First-principles data

* Rh3Pt4Pd in C2/m, Ag substituting for Rh (next to 8 Pt and 4 Rh), 1 in 12: GGA-PBEsol energy of substitution 0.39 eV